Simulation summary

Compound	System	Method	Remark	Result
gaseous NiOBr	name: bromooxonickel	ωB97X-D3(BJ)	-	harmonic frequency 1 of 4 (lowest to highest) 97 cm^-1; harmonic frequency 2 of 4 (lowest to highest) 104 cm^-1; harmonic frequency 3 of 4 (lowest to highest) 295 cm^-1; harmonic frequency 4 of 4 (lowest to highest) 434 cm^-1
subsurface interstitial O under the Al-terminated γ-TiAl(110) surface	indices of the four-atom cell, the most weakly bound atom of an adsorbed layer of 4.4 O atoms/nm² (3 per cell), with the others left on the surface, most stable site up to 2.15 Å deep	BEEF-vdW on rescaled rev-vdW-DF2 geometries	the same calculation in rev-vdW-DF2 missed its lab check on pure metals	energy difference ΔE with respect to O at the surface adsorption site 0.79 eV